First-principles data

Crystal; Space group; Method; G_Hill [GPa]; VRH-averaged elastic modulus E [GPa]; Elastic modulus C11 [GPa]; Elastic modulus C12 [GPa]; Elastic modulus C13 [GPa]; Elastic modulus C33 [GPa]
Li₂Zn₂NP; R3m; SevenNet-0 (machine-learned potential); 16.28; 45.34; 83.05; 68.48; 51.00; 128.8